Simulation summary

ωB97M-V//r²SCAN+rVV10 predicts that the reaction Zr(C2H5)3* + F* + C2H6(g) → Zr(C2H5)4* + HF(g) at a top Zr atom (originally bonded to 6 F) on amorphous ZrF4 (a-ZrF4) (cell area 1.39 nm²) (remark: not checked against measurements; one site of one small amorphous model) has a ΔE of ligand uptake of 3.08 eV.
a mean-field microkinetic model on r²SCAN+rVV10//rev-vdW-DF2 (worse than guessing on published processes) predicts that thermal ALD of MoSi2 on Mo/Si-terminated tetragonal MoSi2(110) from MoF5, then Si2H6 (doses: 10 Pa for 2 s then 100 Pa for 10 s, with 5 s purges) (remark: this model missed its lab check; growth from the precursor alone may be false; some by-products' volatility is assumed; self-limited growth; the amount may depend on the film's assumed reach; the outcome rests on a by-product's vapour pressure, which is very unsure) has a net Mo deposition per ALD cycle at 300 °C of 5.0 atoms/nm² and a net Si deposition per ALD cycle at 300 °C of 10 atoms/nm².
rev-vdW-DF2 gives Mo(CH2CHCH2)4* → Mo(CH2CHCH2)3(CH2CHCH)* + H* on Mo(110) precovered with 11.4 H/nm² (A = 1.75 nm²) a d(C–H) at the transition state for the bond being cleaved of 1.59 Å, a magnitude of the TS imaginary frequency with the slab atoms held fixed of 793 cm^-1, a transition-state net Bader charge of the adsorbate of -1.49 e and a ZPE difference between transition state and initial state of 0.01 eV.
r²SCAN with semicore states gives an O atom (bonded to 1 Ga and 3 Zn at 1.87 to 2.11 Å) in amorphous multicomponent oxide with In, Ga and Zn cations in a mole ratio of 5:1:3 (pristine structure from quench run 5) (remark: such values missed their lab check; a learned potential made the glass; the sign means little, as η is near 1) a C_Q (e²qQ/h) of ¹⁷O of -2.81 MHz.
rev-vdW-DF2 gives CHOH adsorbed on Rh(111) precovered with 1.3 hfac per nm² (1.57 nm² cell, hfac: hexafluoroacetylacetonate) a sum of net atomic Bader charges over the adsorbate of -0.09 e, an adsorption-induced work function change of -0.17 eV and a maximum harmonic vibrational wavenumber of the adsorbate of 3237 cm^-1.
rev-vdW-DF2//r²SCAN+rVV10 predicts that the etch reaction LaCl3(s) + 3 HNMe2(g) → La(NMe2)3(g) + 3 HCl(g) of LaCl3 bulk in P63/m (remark: only r2SCAN+rVV10 has a lab check's verdict) has an overall ΔE per removed atom of 7.30 eV.
DFT-HSE06 predicts that the Sn–H complex (Sn_C–H_i) in C in Fd-3m, no. 227 (ground-state configuration in each charge state) (remark: the pair may not be bound) has a charge-state transition level (0/+1) referenced to the VBM of 2.92 eV, a pressure coefficient of ε(+1/0) − EV of 16 meV/GPa and a pressure dependence of the (+1/0) level depth below EC, d(EC − ET)/dP of -10 meV/GPa.
RPBE on r²SCAN geometries gives the S primary knock-on atom (PKA) in MoS2 (2H polytype (3 Mo neighbours), 150-atom box at 0 K on the r2SCAN+rVV10 lattice, knock-on velocity parallel to [-0.18 -0.82 1 0.12], 50° from head-on at a bonded neighbour, clearing the Mo atom 3.9 Å ahead by 0.8 Å, single 24.8 eV knock-on run) (remark: not checked against measurements) a trajectory's peak potential energy above that of the defect-free crystal of 19.76 eV.
DFT-r2SCAN gives an O atom (bonded to 1 Ga and 2 Zn; 3.62 Å from the defect) at an O vacancy (charge +2; the missing O was bonded to 1 Ga and 2 Zn; nearest metals Zn at 2.1 Å, Zn at 2.1 Å, Ga at 2.5 Å, Zn at 2.9 Å and Zn at 3.3 Å) in Ga-Zn-O in the amorphous phase (Ga:Zn at. ratio 1:2) (remark: not checked against measurements; a learned potential made the glass; includes a lasting rearrangement of the glass; without the cell's charged background, about 0.2 eV higher per unit of positive charge; with the core hole its sign may differ) an initial-state O 1s core-level shift (CLS) from the mean O binding energy in the defect-free film of 0.44 eV and a defect-induced initial-state shift in the O 1s binding energy of the same atom of 0.90 eV.
r²SCAN + transition-state theory gives a-In-Sn-O (In:Sn = 9:1) containing an H_i defect (structure 4, 153 atoms per cell) (remark: a learned potential made the glass; not checked against measurements) a ratio of proton to deuteron diffusivity at 100 °C of 2.6, a ratio of proton to deuteron diffusivity at 200 °C of 2.1, a ratio of proton to deuteron diffusivity at 300 °C of 1.8 and a ratio of proton to deuteron diffusivity at 400 °C of 1.7.
DFT-r2SCAN gives interstitial H near the interface of SiO2 on Ge(001) (0.4 Å into the amorphous SiO2 from interface 2, bonded to 1 O at charge +1, bonded to 1 O at charge -1) (remark: one site in one model; shallow levels aren't counted) a stable defect charge state q from VBM to CBM of Ge of 1 e.
transition-state theory on rev-vdW-DF2//r²SCAN+rVV10 gives the reaction O-SiMe2Cl* + NH3 → O-SiMe2(NH2)* + HCl (co-reactant's ligand exchange; following O-H* + SiMe2Cl2 → O-SiMe2Cl* + HCl; the grafted Si is bonded to one O of the surface) on hydroxylated α-cristobalite SiO2(101) (single silanols, 4.9 OH/nm²) (simulation cell of area 1.63 nm²) (remark: r2SCAN+rVV10 missed its lab check on barriers; a higher saddle may lie on the way; the products lie above the transition state) a log_10 k(300 °C) for barrier crossing by the adsorbed reactant (k in s⁻¹) of 4.1 and a log_10 k(400 °C) for barrier crossing by the adsorbed reactant (k in s⁻¹) of 5.2.
rev-vdW-DF2//r²SCAN+rVV10 predicts that the etch step CCl4(g) → CCl3 (near the surface, with no covalent bond to it) + Cl (on 1 Ga) (CCl4 breaking its C-Cl bond) on bare GaP(110) surface (cell area 1.25 nm²) (remark: not checked against measurements) has an activation energy from the adsorbed state of 0.44 eV, an ETS relative to the separated reactants of 0.02 eV, an energy barrier for the back reaction of 0.03 eV and an overall barrier height, max(Ej − Ei) for state j after state i of 0.44 eV.
DFT-PBEsol gives the solute Mn on the (110) surface of W in Im-3m (unreconstructed, with the step along [1-11], on the vicinal (5 4 -1) surface with terraces 11.6 Å wide, one Mn per 8.2 Å of step, with Mn in place of a step-edge W atom) a height h above the ideal (unrelaxed) step edge of -0.27 Å, a lateral position relative to the bulk-terminated step edge (lower-terrace side positive) of -0.18 Å and a d_min(Mn-W) of 2.44 Å.
DFT-r2SCAN predicts that a metal with a share of the trapped electrons at an O vacancy holding one H (charge -1; with two electrons trapped on metals) in a-InGaZnO4 at a low density of 5.53 g/cm³ (remark: such values missed their lab check, which had only other elements; a learned potential made the glass; some sites may ionize in a larger cell; some sites aren't minima in HSE06; some sites include a lasting rearrangement of the glass; most sites are probably less stable than at charge +1) has a mean absolute nuclear quadrupole coupling constant C_Q of indium-115 across 32 sites where that atom is indium of 320 MHz, a lowest absolute value of C_Q(¹¹⁵In) across 32 sites occupied by indium of 141 MHz, an unsigned quadrupolar coupling C_Q of the ¹¹⁵In nucleus, greatest value among 32 sites where the species is In of 567 MHz, a 1σ width of the distribution of indium-115 quadrupolar coupling (C_Q) magnitudes over 32 In sites of 113 MHz, an unsigned ¹¹⁵In QCC (C_Q), avg. of the 12 sites with In–O CN of 3 of 357 MHz and an unsigned ¹¹⁵In QCC (C_Q), avg. of the 13 sites with In–O CN of 4 of 283 MHz.
r²SCAN-D4/SMD//B3LYP-D4 predicts that the aqueous oxidation of the Si-H bond of Si(OH)-H on an edge of a ten-atom cage cut from silicon and capped with H, as on a (100) face (a cluster model of silicon) by H2O2 with F⁻ (3 extra explicit H2O, preassociated etchant at 1 mol/L, multistep oxidation) (remark: this method missed its lab check) has a Gibbs free energy of the reactant complex relative to the separated reactants at 25 °C of 6.5 kJ mol⁻¹, a ΔG‡(TS1) vs. separated reactants (Si–O formation + H transfer, 25 °C) of 42.8 kJ mol⁻¹, a Gibbs energy of the addition intermediate at 25 °C measured from the isolated reactants of 46.1 kJ mol⁻¹, a G(TS2) − G(separated reactants) for H–O bond making, Si–H and O–O bond breaking and H transfer at 25 °C of 45.4 kJ mol⁻¹ and a G(product complex) − G(separated reactants) at 25 °C of -436.2 kJ mol⁻¹.
ωB97M-V/C-PCM//B3LYP-D4 predicts that the oxidation of SiH(SiH3)(OH)-SiH3 (a cluster analogue of silicon) at its Si-Si linkage by H2O2 plus NH3 in aqueous media (3 extra explicit H2O, preassociated etchant at 1 mol/L, multistep oxidation) (remark: this method missed its lab check) has a Gibbs free energy of the reactant complex relative to the separated reactants at 25 °C of 24.5 kJ mol⁻¹, a ΔG‡(TS1) vs. separated reactants (Si–O formation + H transfer, 25 °C) of 43.3 kJ mol⁻¹, a Gibbs energy of the addition intermediate at 25 °C measured from the isolated reactants of 30.8 kJ mol⁻¹, a G(TS2) − G(separated reactants) for Si–O bond making, Si–Si and O–O bond breaking and H transfer at 25 °C of 50.7 kJ mol⁻¹ and a G(product complex) − G(separated reactants) at 25 °C of -506.3 kJ mol⁻¹.
RPBE at r²SCAN's lattice predicts that C on Si's site next to O on C's site in 4H-SiC in P63mc (4H polytype, charge +1, Cs symmetry, local vibrational mode: the highest of 3, mostly of atoms other than the defect's C and O, in a phonon gap) (remark: its lab check passed, but had no case like this) has a harmonic vibrational wavenumber of 711 cm^-1.
LAK on r²SCAN geometries gives an O atom (bonded to 3 Ga; 3.06 Å from the defect) (the lower in coupling of 2 such) at an O vacancy with one H 3.0 Å away (charge -1; as H on metal; the missing O was bonded to 3 Ga; the metals nearest to the vacant site are Ga at 1.5 Å, Ga at 1.8 Å, Ga at 2.3 Å, Ga at 3.2 Å and Ga at 3.5 Å) in am-Ga2O3 (remark: such values missed their lab check; a learned potential made the glass; metals trap two of the electrons) a C_Q (e²qQ/h) of ¹⁷O of -4.64 MHz.
r²SCAN+rVV10 on r²SCAN geometries predicts that one impact of a neutral 25 eV Kr atom on (2×1)-reconstructed silicon (100) surface with one chlorine atom bonded to each dimer atom (normal incidence, aimed 0.1 Å from the highest Si atom, on a line passing 0.75 Å from an Cl 1.9 Å above the top and 0.10 Å from an Si at the top, slab at 0 K, at the moment of greatest force on the projectile) (remark: not checked against measurements; one trajectory, not a mean) has an E_pot relative to the resting slab plus the isolated projectile of 7.66 eV.
r²SCAN-D4//ωB97X-D3(BJ) gives the gas-phase dissociative electron attachment e⁻ + SiF3(iPr-amd) → SiF2(iPr-amd) + F⁻ (iPr-amd: N,N'-diisopropylacetamidinato) (remark: not checked against measurements) a thermodynamic threshold energy at 0 K of 3.45 eV.
DFT-HSE06 gives Nb on Hf's site next to interstitial O in monoclinic HfO2 in P21/c (charge -2, spin 1/2, about C1 symmetry, nucleus: Hf with 7 O at 2.03 to 2.33 Å, 3.41 Å from the atom with the most spin) (remark: hardly checked against measurements for such a metal; the isotropic part lacks core polarization) a ¹⁷⁷Hf isotropic hyperfine parameter a_iso of 9.81 MHz and a ¹⁷⁷Hf dipolar HFC A_dip (A∥ = A_iso + 2A_dip) of 0.38 MHz.
DFT-r2SCAN gives (Sc, Mo)-codoped t-HfO2 (P42/nmc) with dopants on 6.25% and 3.12% of cation sites, respectively (fully relaxed Hf29Sc2MoO64 supercell, one special quasi-random structure) (remark: the same calculation in r2SCAN+rVV10 missed its lab check; the tetragonal cell has distorted in this method) an energy relative to the polar orthorhombic Pca2_1 phase of 59.0 meV per formula unit.
optB88-vdW//rev-vdW-DF2 predicts that CH3CHCH2 on a C54 TiSi2(131) surface terminated by both Si and Ti atoms (indexed with a < b < c) (remark: the same calculation in rev-vdW-DF2 missed its lab check) has a surface binding energy of the adsorbate, Eb (negative if bound) of -1.27 eV and a formation energy (reference species: CH4(g), H2(g)) of 1.53 eV.
RPBE + harmonic transition-state theory on rescaled r²SCAN geometries and vibrations predicts that interstitial S diffusion in RuO2 in P4_2/mnm, no. 136 (along the fastest axis, almost isotropic, H2S and H2 partial pressures of 1 bar each, dilute-solution approximation, compound formation neglected) (remark: not checked against measurements; run without spin, though r2SCAN would give the crystal moments; a lower path may have been missed) has a common logarithm of the permeability coefficient in atoms per metre per second at 100 °C of -51.3, a common logarithm of the permeability coefficient in atoms per metre per second at 400 °C of -19.8 and a common logarithm of the permeability coefficient in atoms per metre per second at 800 °C of -5.1.
DFT-r2SCAN gives an extra Sb atom in amorphous Ni55W45 (relaxed from the largest voids, mean over sites) (remark: a learned potential made the glass) a Bader charge of Sb at rest of -0.08 e, an atoms-in-molecules (AIM) volume of Sb at its stable site of 17.6 Å^3, a magnetic moment of Sb at rest of 0 μ_B and a minimum interatomic distance to Sb at its resting site of 2.44 Å.
DFT-HSE06 gives an added F atom (bonded to 2 Hf at 2.14 to 2.16 Å with an angle of 100°; 0.5 Å into the amorphous HfO2 from the interface) at an O vacancy with added 2 F (charge 0; 0.2 Å into the amorphous HfO2 from the interface) in a stack of non-crystalline HfO2 layer over a non-crystalline InGa3Zn2O8 underlayer (remark: one small model of the interface; includes a wider rearrangement of the stack; a lower structure may be missing) a ground-state IAO charge of F of -0.48 e.
r²SCAN ΔSCF on HSE06 geometries gives an O atom (bonded to 1 H at 1.01 Å, 1 Zn at 2.02 Å and 2 In at 2.12 to 2.41 Å; bonded to the added H; 6.6 Å into the amorphous In3GaZn2O8 from the other interface) at Sn on In's site with added H (charge +2; 7.1 Å into the amorphous In3GaZn2O8 from the interface) in a stack of non-crystalline Al2O3 layer over a non-crystalline In3GaZn2O8 underlayer (remark: atoms' shifts narrowly missed their lab check; one small model of the interface) a XPS binding-energy shift of O 1s from the same atom's defect-free value of 2.35 eV.
r²SCAN+rVV10 gives the band of the symmetric Ir-N stretch of NH2 bonded to two Ir (2 modes per cell) at the reacting site after the step N2H4 → NH2* + NH2* (N2H4 dissociates at its N-N bond) on Ir(111) with no preadsorbed species (simulation cell of 1.0 nm²) (remark: not checked against measurements; the product may have lower forms) an infrared intensity per cell for polarization perpendicular to the surface of 0.1 km/mol.
HSE06 on r²SCAN geometries gives a Zn atom (neighbours O at 1.91, 1.97 and 2.01 Å; H at 1.71 Å; nearest metal Zn at 2.71 Å; 1.71 Å from the defect) at an O vacancy holding one H (charge +1; as H on metal; the missing O was bonded to 1 In, 1 Ga and 2 Zn; nearest metals Zn at 1.9 Å, Zn at 1.9 Å, In at 2.2 Å, Ga at 2.5 Å and Ga at 3.6 Å) in amorphous multicomponent oxide with In, Ga and Zn cations in a mole ratio of 1:4:1 (remark: such values missed their lab check; a learned potential made the glass; the sign means little, as η is near 1) a C_Q(⁶⁷Zn) of -17.7 MHz and an EFG asymmetry parameter η of 0.90.
HSE06-D3(BJ)//r²SCAN+rVV10 gives the etch step (*Ge)Ge(OH)3 + H2O(g) + NH3(g) → *GeH + Ge(OH)4(g) + NH3(g) (H2O breaking the last Ge-Ge back bond, with NH3 as the proton's relay; once the site has reacted with 2 H2O) on H-covered Ge(110) with one adatom bound to each topmost Ge (in-plane cell area of 1.36 nm²) (remark: r2SCAN+rVV10 missed its lab check on barriers) an activation energy from the adsorbed state of 0.94 eV, an ETS (relative to separated reactants) of -0.04 eV and a maximum energy increase from any state to any later state along the reaction path, counting desorption of 0.94 eV.
DFT-r2SCAN predicts that the Ta_Ru-O_i pair in Ru in P6_3/mmc, no. 194 (96-site supercell, pair separation 3.13 Å, 2 common host neighbors, O coordinated by 4 Ru) has a change in total relaxation volume on association of the two defects of -0.1 Å^3, a largest shift in position of any host atom of 0.38 Å, a QTAIM atomic charge q(Ta) of 1.34 e, a d_min(Ta-Ru) of 2.64 Å, a distance of the tantalum atom from its nominal lattice position of 0.03 Å and a QTAIM atomic charge q(O) of -0.96 e.